Crystal, Symmetry, Case, Method, Remark, Result
bare W(110) surface, -, "HfCl4 adsorbed on a full inhibitor layer of benzaldehyde (bound by benzaldehyde → C7H5O* + ½ H2; 2.0 per nm²), less one molecule per cell,, 1.48 nm² supercell", transition-state theory on r2SCAN+rVV10, not checked against measurements; with estimated vibrations, Arrhenius activation energy of molecular desorption (250 °C) 2.92 eV; log10 of the prefactor of molecular desorption in s⁻¹ (250 °C) 18.3; log10 of the rate constant of molecular desorption in s⁻¹ (150 °C) -16.5; log10 of the rate constant of molecular desorption in s⁻¹ (250 °C) -9.8; log10 of the rate constant of molecular desorption in s⁻¹ (350 °C) -5.3
hydroxylated m-HfO2(001) with 7.6 bridging OH/nm², -, "band of the O-H stretch of weakly hydrogen-bonded OH bonded to two Hf (2 modes per cell) at the reacting site after the step O-H* + HfCl4 → O-HfCl3* + HCl, cell area 1.1 nm²", rev-vdW-DF2, not checked against measurements; the product may have lower forms, "infrared intensity (per cell, field normal to the surface) 72 km/mol"
NH3 binding to [Ir(NH3)2(H2O)4]³⁺ in water (giving [Ir(NH3)3(H2O)3]³⁺ + H2O), -, -, LC-ωPBE-D3(BJ)/SMD//B3LYP-D4 with no outer waters, the same calculation in ωB97M-V/SMD missed its lab check; the method's mean absolute error on like measurements is 8.8 log units, log10 of the binding constant at 25 °C 14.8
a-InGaZnO4 at a low density of 5.24 g/cm³, -, "O atom (bonded to 2 In and 1 Zn; to 2 In and 2 Zn without the defect; 2.39 Å from the defect) at an O vacancy holding one H (charge -1; as H on metal; the missing O was bonded to 2 In and 1 Zn; nearest metals In at 1.6 Å, In at 1.8 Å, Zn at 2.2 Å, Zn at 2.6 Å and In at 3.4 Å)", LAK on r2SCAN geometries, "such values missed their lab check; a learned potential made the glass; metals trap two of the electrons, and in HSE06 such forms are almost never as stable as charge +1", quadrupole coupling C_Q of ¹⁷O 3.32 MHz
Ni2Al3, P-3m1, interstitial Ni, GGA-PBEsol, the same calculation in r2SCAN missed its lab check on diffusion in compounds; a lower path may exist, "migration barrier (along c) 4.97 eV; activation energy of diffusion, formation plus migration (along c, stoichiometric crystal at 300 °C) 5.50 eV"
gas-phase reaction SiMe2Cl2 + H2O → SiMe2Cl(OH) + HCl, -, -, ωB97M-V//PBE0-D3(BJ), -, reaction enthalpy at 298 K -4.5 kJ/mol; Gibbs energy of reaction at 298 K and 1 bar -7 kJ/mol; Gibbs energy of reaction at 500 K and 1 bar -9 kJ/mol; Gibbs energy of reaction at 700 K and 1 bar -11 kJ/mol
an isolated pair of neutral Rh and Lu atoms, -, "lowest electronic state found, spin-unrestricted", scalar-relativistic r2SCAN, -, expectation value of S² (1.4 Å apart) 0.33; expectation value of S² (1.5 Å apart) 0.23; expectation value of S² (1.6 Å apart) 0.07; expectation value of S² (1.8 Å apart) 0.00; expectation value of S² (2 Å apart) 0.00
disilicon dinitride oxide, Cmc2_1, "Ga interstitial, at the global minimum of its migration energy profile", HSE, not checked against measurements, "relaxation volume (charge +1, Fermi level at the valence band top) 7.6 Å³; relaxation volume (charge +1, Fermi level at the conduction band bottom) 16.8 Å³"
TaCl5 on the bare Cu2O(111) surface, -, associative (non-dissociative) adsorption at 0.81 nm⁻², r2SCAN+rVV10, "not checked against measurements; distant slab atoms move, so it may depend on the cell's size; the surface is metastable, as it has a lower form", adsorption energy (negative if bound) -3.50 eV
O-site vacancy at the (010)-plane 180° domain wall in Pca2₁ orthorhombic Hf0.5Zr0.5O2, -, "cation layers stacked alternately along c, same tetragonal pattern and aligned polar layers across the wall, defect (q = 0) at nonpolar parent site (0.25, 0.75, 0.25), O site of coordination number 3, one defect for every 53 Å² of wall", HSE06 on r2SCAN+rVV10 geometries, not checked against measurements, binding energy to the wall (positive if they attract) 0.079 eV; size of its energy difference between the two domains 0.006 eV
"As dangling bond (back-bonds to one As, one Ga and one In) near Al2O3 on In0.5Ga0.5As(001) with an As-terminated surface", -, "1.3 Å into the In0.5Ga0.5As from interface 1, the upper As-terminated (001) face of In0.5Ga0.5As against Al2O3, total charge +1, reaction: As-H + H in a bond of the channel → bare As + H2", r2SCAN + harmonic transition-state theory, one path at one site in one model; the bonds that change differ from those named; a lower spin state wasn't relaxed; only H's modes are counted; no tunnelling; not checked against measurements, "kinetic isotope effect on the reverse rate, hydrogen over deuterium (at 125 °C) 3.9; kinetic isotope effect on the reverse rate, hydrogen over deuterium (at 400 °C) 2.7"
cubic indium oxide, -, "C on the O site adjacent to C on the O site, charge +4, C1 symmetry, local vibrational mode: the 4th highest of 6 found about its light atoms", r²SCAN, "its lab check passed, but had no case like this; further local modes may be missing", harmonic wavenumber 815 cm-1; harmonic wavenumber (¹³C in place of ¹²C at both of the defect's C) 788 cm-1
"rearranged form of amorphous SiO2 with OH, after replacing 4.1 OH per nm² by F", -, "reaction OH(surface) + HF(g) → F(surface) + H2O(g), 1.45 nm² cell", RPA@PBEsol//r2SCAN+rVV10, "not checked against measurements; a rebuilt layer, which a real surface needn't reach; one patch of a glass that a learned potential made", mean reaction energy (from zero up to this coverage) -0.34 eV
amorphous indium gallium oxide with an atomic In:Ga ratio of 3:1, -, "O atom (bonded to 3 In; 2.16 Å from the defect) at interstitial H (charge -1; as a hydroxyl; nearest metals Ga at 2.5 Å, In at 2.6 Å, In at 2.9 Å, Ga at 3.0 Å and In at 3.1 Å)", r²SCAN, "not checked against measurements; a learned potential made the glass; metals trap two of the electrons, and in HSE06 such forms are almost never as stable as charge +1; without the cell's charged background, about 0.2 eV higher per unit of positive charge; with the core hole its sign may differ", initial-state O 1s binding-energy shift (relative to its element's mean in the defect-free film) -0.28 eV; initial-state O 1s binding-energy shift (relative to the same atom without the defect) 0.17 eV
oxygen vacancy (V_O) in amorphous indium zinc oxide with In:Zn = 1:1, -, "averaged over 4 sites whose O site has 3 In and 1 Zn neighbours, Fermi energy at the CBM, μ taken from ½O2", HSE, a learned potential made the glass; not checked against measurements, formation energy (charge +2) 2.33 eV
"layered hexagonal (held flat) GaN with Sc on 16.7% of the cation sites, with the dopants confined to every second basal plane", -, "stress-free, Ga40Sc8N48 cell", r²SCAN, -, lattice constant a 3.386 Å; lattice constant c 4.613 Å